When the neutral Ge vacancy (V(Ge)) (next to 4 Si) in SnSi4Ge5 (space group #82) (40-atom cell) is calculated with GFN1-xTB (tight binding), the theoretical E_LUMO − E_HOMO is 0.000 eV.

When As incorporated on the Si sublattice (As(Si)) in NiSi2 (space group #225) (1 in 16) is calculated with PBE, the substitution energy E_sub is 0.75 eV.

We ran PBEsol on a (100) slab of CoNiB2 (space group #31) (4.5 Å film) and found that its nearest-neighbor distance averaged over all atoms is 1.915 Å, its vertical distance between the film's topmost and bottommost nuclei is 2.883 Å and its min. internuclear distance is 1.790 Å.

When LaBiOSe2 (space group #129) is calculated with PBE+D3, the theoretical band-gap energy is 0.62 eV.

When a neutral N vacancy (next to 3 Si) in Ge3Si3N8 (space group P-6) (28-atom cell, from the pure elements) is calculated with PBEsol (remark: doubtful), the formation energy is 5.70 eV.

We ran r2SCAN+D3(BJ) on a (100) slab of BaCdPF (space group #129) (10.9 Å film) and found that its ionisation energy is 3.74 eV.

We ran PBEsol+SOC on Ta incorporated on the Hf sublattice (Ta(Hf)) (site 1 of 2) in Hf3W3C5 (space group #8) (16.7% Ta) and found that its density of states within about 0.4 eV of the Fermi energy is 0.362 states/eV per atom.

We ran PBE on Zn substituting for Ge (site 2 of 2) in Mn3Co3Ge2 (space group Amm2) (25% Zn) and found that its a is 4.154 Å, its b lattice parameter is 5.201 Å, its lattice constant c is 8.779 Å, its average distance from the dopant site to its 12 nearest neighbors is 2.573 Å and its per-atom volume change ΔV/V0 is 0.826 %.

When the (10-10) surface of LiAg (space group P63/mmc) (10.2 Å film) is calculated with PBE, the vacuum work function is 3.38 eV.

We ran PBEsol on TiN and found that its enthalpy of formation is -1.96 eV/atom. Experiment gives it a formation enthalpy of -80.5 kcal/mol (face-centred cubic).

When the (10-10) surface of Pb3SeTe2 (space group P-3m1) (7.9 Å film) is calculated with LDA, the ionisation energy is 4.94 eV.

We ran HSE06 on a (110) slab of CdTe (4.7 Å film) and found that its theoretical smallest direct gap is 2.712 eV. Experimentally, bulk CdTe (cubic, F-43m) has a band gap of 1.44 eV (direct).